First-principles data

## Yb2PdIr3 [R-3m]
optB88-vdW results
density of states within about 0.4 eV of the Fermi energy: 0.714 states/eV per atom

## AlAs₂B₄PSb₂ [Imm2, no. 44]
DFT-r2SCAN results
mean atomic volume: 17 Å³ per atom

## Cr₃Fe [R3̄m, no. 166]
MACE-MPA-0 (machine-learned potential) results
remark: without LO-TO splitting
maximum zone-center phonon frequency (no LO-TO splitting): 287 cm^-1

## ScAuGa [Pnma]
DFT-PBEsol results
density of states within about 0.4 eV of the Fermi energy: 0.553 states/eV per atom